{"formula": "(111)-oriented silicon with hydrogen surface termination outside the reaction site", "case": "band of the umbrella of SiH3 bonded to Si (one mode per cell) at the reacting site after the step SiH4(g) → SiH3* + H* (at two neighbouring top atoms (bare Si and bare Si)), 1.2 nm² surface cell", "xc": "r2SCAN+rVV10", "remark": "not checked against measurements; this method's intensities are noisy on Si and Ge, and weak ones by twofold or more; the product may have lower forms", "infrared intensity (per cell, field normal to the surface) [km/mol]": 120}
{"formula": "SiO2(101) (α-cristobalite, 4.9 single silanols/nm²)", "case": "band of the O-H stretch of weakly hydrogen-bonded OH bonded to Hf and Si (one mode per cell) at the reacting site after the step O-HfCl3* + N2H4 → O-HfCl2(NHNH2)* + HCl (earlier: HfCl4 binds at O-H and loses Cl as HCl), 1.6 nm² surface cell", "xc": "rev-vdW-DF2", "remark": "not checked against measurements; the product may have lower forms", "infrared intensity (per cell, field normal to the surface) [km/mol]": 4.0}
{"formula": "β-Si3N4(0001) with 6.0 NH2 and 6.0 NH per nm²", "case": "band of the symmetric N-H stretch of weakly hydrogen-bonded NH2 bonded to Si (one mode per cell) at the reacting site after the step N-H* + SiMe3Cl → N-SiMe2Cl* + CH4, 1.5 nm² cell", "xc": "rev-vdW-DF2", "remark": "not checked against measurements; the product may have lower forms", "infrared intensity (per cell, field normal to the surface) [km/mol]": 5.9}